Cu on In's site in InAl3As4 (space group P-43m) (an ordered alloy) was studied in DD-RSH-CAM, where its distance from the Cu atom to its nearest neighbour, As (charge 0) equals 2.43 Å, its displacement of the Cu atom from the lattice site (charge 0) equals 0.16 Å, its distance from the Cu atom to its nearest neighbour, As (charge -1) equals 2.46 Å, its displacement of the Cu atom from the lattice site (charge -1) equals 0.01 Å, its distance from the Cu atom to its nearest neighbour, As (charge -2) equals 2.42 Å and its displacement of the Cu atom from the lattice site (charge -2) equals 0.00 Å.